Computed values

Se₇Ta₂TeW₂ (space group #1), +0.8% uniaxial strain along [001]; PBE+D3(BJ) (remark: doubtful: it relaxed to a cell whose proportions differ from the given one's by over 8%); average volume per atom 21.1 Å³/atom
AlAs₃GaIn (space group #156), -0.75% uniaxial strain along [11-20]; PBE+D3(BJ); average volume per atom 24.7 Å³/atom